First-principles data

MgCuO₂ (No. 99) | rev-vdW-DF2 | cell volume per atom 13.3 Å3/atom